Simulation summary

Task: estimate the GGA-PBE result for Pb3ZrHf2O9 (No. 6) (at the lattice parameters of Pb3ZrTi2O9).
Answer: theoretical band gap 2.20 eV